When GeOF2 (C2/m) is calculated with r2SCAN + spin-orbit coupling, the spin-splitting energy ΔE (VB) is 0.00 meV, the linear-in-k valence-band spin-splitting parameter is 0.00 eV Å, the CB spin splitting is 0.00 meV and the linear spin-splitting coefficient of the conduction band is 0.00 eV Å. We ran r2SCAN + spin-orbit coupling on Ba3(CO3)Cl4 (Pnma) and found that its spin-splitting energy ΔE (VB) is 0.00 meV, its linear-in-k valence-band spin-splitting parameter is 0.00 eV Å, its CB spin splitting is 0.00 meV and its linear spin-splitting coefficient of the conduction band is 0.00 eV Å. When magnesium metasilicate (MgSiO3) (Pbca) is calculated with r2SCAN + spin-orbit coupling, the spin-splitting energy ΔE (VB) is 0.00 meV, the linear-in-k valence-band spin-splitting parameter is 0.00 eV Å, the CB spin splitting is 0.00 meV and the linear spin-splitting coefficient of the conduction band is 0.00 eV Å. We ran r2SCAN + spin-orbit coupling on TiAuAl (F-43m) and found that its spin-splitting energy ΔE (VB) is 9 meV, its CB spin splitting is 9 meV and its linear spin-splitting coefficient of the conduction band is 0.22 eV Å. When ordered Ga1.5Al0.5Br3 (Cmc2_1) is calculated with r2SCAN + spin-orbit coupling, the spin-splitting energy ΔE (VB) is 8 meV, the CB spin splitting is 0.00 meV and the linear spin-splitting coefficient of the conduction band is 0.10 eV Å. When C12H20Cl2ORuS (P-1) is calculated with r2SCAN + spin-orbit coupling, the spin-splitting energy ΔE (VB) is 0.00 meV, the linear-in-k valence-band spin-splitting parameter is 0.00 eV Å, the CB spin splitting is 0.00 meV and the linear spin-splitting coefficient of the conduction band is 0.00 eV Å. We ran r2SCAN + spin-orbit coupling on PbPdCl4 (I-4m2) and found that its spin-splitting energy ΔE (VB) is 7 meV, its linear-in-k valence-band spin-splitting parameter is 0.16 eV Å and its CB spin splitting is 10 meV. We ran r2SCAN + spin-orbit coupling on Ba6Bi2PN (P2_1/c) and found that its spin-splitting energy ΔE (VB) is 0.00 meV, its linear-in-k valence-band spin-splitting parameter is 0.00 eV Å, its CB spin splitting is 0.00 meV and its linear spin-splitting coefficient of the conduction band is 0.00 eV Å. When CsRbS (P4/nmm) is calculated with r2SCAN + spin-orbit coupling, the spin-splitting energy ΔE (VB) is 0.00 meV, the linear-in-k valence-band spin-splitting parameter is 0.00 eV Å, the CB spin splitting is 0.00 meV and the linear spin-splitting coefficient of the conduction band is 0.00 eV Å. We ran r2SCAN + spin-orbit coupling on Na3PO3S (R3c) and found that its spin-splitting energy ΔE (VB) is 5 meV and its CB spin splitting is 0.00 meV. When ordered LiHg0.5Zn0.5Cl3 (R3) is calculated with r2SCAN + spin-orbit coupling, the spin-splitting energy ΔE (VB) is 7 meV and the CB spin splitting is 0.00 meV. When orthorhombic bismuth selenide (Pnma) is calculated with r2SCAN + spin-orbit coupling, the spin-splitting energy ΔE (VB) is 0.00 meV, the linear-in-k valence-band spin-splitting parameter is 0.00 eV Å, the CB spin splitting is 0.00 meV and the linear spin-splitting coefficient of the conduction band is 0.00 eV Å. When Cs3NaIn2Br6 (C2/m) is calculated with r2SCAN + spin-orbit coupling, the spin-splitting energy ΔE (VB) is 0.00 meV, the linear-in-k valence-band spin-splitting parameter is 0.00 eV Å, the CB spin splitting is 0.00 meV and the linear spin-splitting coefficient of the conduction band is 0.00 eV Å. When TaTcS4 (Pm) is calculated with r2SCAN + spin-orbit coupling, the spin-splitting energy ΔE (VB) is 0.00 meV, the linear-in-k valence-band spin-splitting parameter is 0.10 eV Å, the CB spin splitting is 32 meV and the linear spin-splitting coefficient of the conduction band is 0.12 eV Å. We ran r2SCAN + spin-orbit coupling on C20H14O4 (P-1) and found that its spin-splitting energy ΔE (VB) is 0.00 meV, its linear-in-k valence-band spin-splitting parameter is 0.00 eV Å, its CB spin splitting is 0.00 meV and its linear spin-splitting coefficient of the conduction band is 0.00 eV Å. We ran r2SCAN + spin-orbit coupling on Pb2Ti4O9F2 (C2/m) and found that its spin-splitting energy ΔE (VB) is 0.00 meV, its linear-in-k valence-band spin-splitting parameter is 0.00 eV Å, its CB spin splitting is 0.00 meV and its linear spin-splitting coefficient of the conduction band is 0.00 eV Å.